Computed values

Task: estimate the DFT (PBEsol) result for orthorhombic Ca2CdNi2 [Immm].
Answer: density of states within about 0.2 eV of the Fermi level 0.533 states/eV per atom, shear modulus (Hill average) 28.90 GPa, Young's modulus (Hill average) 75.24 GPa, Poisson's ratio (Hill average) 0.302, longitudinal speed of sound in a polycrystal 4.437 km/s and transverse speed of sound in a polycrystal 2.364 km/s

Q: What does hybrid DFT (HSE06) give for tetragonal Cu2Ge4MoV [P4mm]?
A: The density of states within about 0.2 eV of the Fermi level is 0.267 states/eV per atom.